First-principles data

At the r²SCAN + SOC level, holes in InGa7As8 (F-43m) (remark: The undoped crystal's own electrons and holes change the coefficient by 10 μV/K or more up to 10¹⁸ per cm³ at 900 K, and the second set's often at heavier doping and lower temperature too. Those values hang on the gap, and on giving electrons and holes the same relaxation time. r2SCAN usually makes a gap too narrow. HSE06 gives these bands a gap of 1.00 eV) shows a (PF/τ)_max (300 K, abs(S) ≥ 100 μV/K) of 6.2 ×10¹⁰ W/(m K² s) and a (PF/τ)_max (600 K, abs(S) ≥ 100 μV/K) of 28 ×10¹⁰ W/(m K² s).